Ca2PdAuAl4 in Amm2 / r2SCAN / colour parameter L* 75 / a* coordinate in CIELAB color space 3 / CIELAB yellow-blue coordinate b* -4 / CIELAB chroma C* 5
orthorhombic GaZnCo in Pmmm, orthorhombic / r2SCAN / colour parameter L* 75 / a* coordinate in CIELAB color space 0.00 / CIELAB yellow-blue coordinate b* 9 / CIELAB chroma C* 9
TbRh3B2 in P6/mmm / r2SCAN / colour parameter L* 78 / a* coordinate in CIELAB color space 2 / CIELAB yellow-blue coordinate b* 6 / CIELAB chroma C* 7
orthorhombic Cu2PdTi in Pmmn, orthorhombic / r2SCAN / colour parameter L* 78 / a* coordinate in CIELAB color space 0.00 / CIELAB yellow-blue coordinate b* 3 / CIELAB chroma C* 3
monoclinic NiMo in P2_1/m, monoclinic / r2SCAN / colour parameter L* 83 / a* coordinate in CIELAB color space 0.00 / CIELAB yellow-blue coordinate b* 1 / CIELAB chroma C* 1
orthorhombic Ru6Ta5Sb in Immm, orthorhombic / r2SCAN / colour parameter L* 79 / a* coordinate in CIELAB color space 0.00 / CIELAB yellow-blue coordinate b* 0.00 / CIELAB chroma C* 0.00
orthorhombic Y5Ge2Bi2 in Cmce, orthorhombic / r2SCAN+rVV10 / colour parameter L* 71 / a* coordinate in CIELAB color space 0.00 / CIELAB yellow-blue coordinate b* 6 / CIELAB chroma C* 6
tetragonal BiAl3Pd12 in P4/mmm, tetragonal / r2SCAN / colour parameter L* 83 / a* coordinate in CIELAB color space 0.00 / CIELAB yellow-blue coordinate b* -1 / CIELAB chroma C* 1
trigonal Ti3ZrC2S2 in P3m1, trigonal / r2SCAN / colour parameter L* 72 / a* coordinate in CIELAB color space 1 / CIELAB yellow-blue coordinate b* 11 / CIELAB chroma C* 11
tetragonal Al2Rh4FeMg in P4/mmm, tetragonal / r2SCAN / colour parameter L* 78 / a* coordinate in CIELAB color space 1 / CIELAB yellow-blue coordinate b* 0.00 / CIELAB chroma C* 1
hexagonal Ti6SiTe2 in P-62m, hexagonal / r2SCAN / colour parameter L* 79 / a* coordinate in CIELAB color space -2 / CIELAB yellow-blue coordinate b* 9 / CIELAB chroma C* 9
tetragonal AuCoSc2C in P4/mmm, tetragonal / r2SCAN / colour parameter L* 72 / a* coordinate in CIELAB color space -3 / CIELAB yellow-blue coordinate b* -4 / CIELAB chroma C* 5
tetragonal Al4Zn3AuCa2 in P-4m2, tetragonal / r2SCAN / colour parameter L* 79 / a* coordinate in CIELAB color space -3 / CIELAB yellow-blue coordinate b* 1 / CIELAB chroma C* 3
monoclinic La6P2NS3 in C2/m, monoclinic / r2SCAN+rVV10 / colour parameter L* 49 / a* coordinate in CIELAB color space -10 / CIELAB yellow-blue coordinate b* -14 / CIELAB chroma C* 17
La2Pd3AgAs4 in P-4m2 / r2SCAN / colour parameter L* 73 / a* coordinate in CIELAB color space -1 / CIELAB yellow-blue coordinate b* -1 / CIELAB chroma C* 2
L12 InAg3 / r2SCAN / colour parameter L* 94 / a* coordinate in CIELAB color space -3 / CIELAB yellow-blue coordinate b* 11 / CIELAB chroma C* 11